First-principles data

At the rev-vdW-DF2 level, the band of the umbrella of CH3 bonded to C (2 modes per cell) at the reacting site after the step O-H* + Hf(MeCp)2Me(OMe) → O-Hf(MeCp)2(OMe)* + CH4 on α-cristobalite SiO2(101) with 4.9 single silanols per nm² (1.6 nm² cell) (remark: not checked against measurements; the product may have lower forms) shows an infrared intensity (per cell, field normal to the surface) of 1.4 km/mol. According to LAK on r2SCAN geometries, an O atom (bonded to 1 In, 1 Ga and 2 Zn; to 1 In, 1 Ga and 1 Zn without the defect; 2.62 Å from the defect) at interstitial H (charge -1; as H on metal; nearest metals Ga at 1.5 Å, Zn at 2.3 Å, Ga at 2.5 Å, Ga at 2.9 Å and Zn at 3.0 Å) in amorphous InGaZnO4 (remark: such values missed their lab check; a learned potential made the glass; the structure isn't a minimum in HSE06; usually not the lowest form at this charge) has a quadrupole coupling C_Q of ¹⁷O of 1.74 MHz.